Calculated properties

[strained cells' levels (r2SCAN, without spin-orbit coupling)] rhombohedral PbZnTe2 (R3m, no. 160), temperature: 600, bands: hse06, carriers: holes, doping: 19: hole deformation potential Ξh = 2.3 eV
[strained cells' levels (r2SCAN, without spin-orbit coupling)] monoclinic La3Au3BiSb3 (C2, no. 5): hole deformation potential Ξh = 0.9 eV
[strained cells' levels (r2SCAN, without spin-orbit coupling)] GaAl3As4 (P-43m): hole deformation potential Ξh = 1.9 eV
[strained cells' levels (r2SCAN, without spin-orbit coupling)] rhombohedral Ir2Si3S3 (R-3, no. 148), temperature: 900, bands: hse06, carriers: holes, doping: 19: hole deformation potential Ξh = 2.8 eV
[strained cells' levels (r2SCAN, without spin-orbit coupling)] cubic PtSbAs (P213, no. 198), temperature: 900, bands: hse06, carriers: holes, doping: 19: hole deformation potential Ξh = 2.0 eV
[strained cells' levels (r2SCAN, without spin-orbit coupling)] tetragonal Mg3Bi2 (I-42d, no. 122), temperature: 600, bands: hse06, carriers: holes, doping: 19: hole deformation potential Ξh = 1.6 eV
[strained cells' levels (r2SCAN, without spin-orbit coupling)] Se5S (C2), temperature: 600, bands: hse06, carriers: holes, doping: 19: hole deformation potential Ξh = 2.1 eV
[strained cells' levels (r2SCAN, without spin-orbit coupling)] stannite-type Cu2CdSiTe4, temperature: 600, bands: hse06, carriers: holes, doping: 19: hole deformation potential Ξh = 2.1 eV
[strained cells' levels (r2SCAN, without spin-orbit coupling)] stibnite Sb2S3 (Pnma): hole deformation potential Ξh = 2.5 eV
[strained cells' levels (r2SCAN, without spin-orbit coupling)] tetradymite-type Bi2Te2Se (R-3m), temperature: 600, bands: hse06, carriers: holes, doping: 19: hole deformation potential Ξh = 4.7 eV
[strained cells' levels (r2SCAN, without spin-orbit coupling)] monoclinic Cu3HgZn2GaSiTe8 (P2, no. 3): hole deformation potential Ξh = 2.2 eV
[strained cells' levels (r2SCAN, without spin-orbit coupling)] NaYSnTe3 (Imm2), temperature: 600, bands: hse06, carriers: holes, doping: 19: hole deformation potential Ξh = 1.8 eV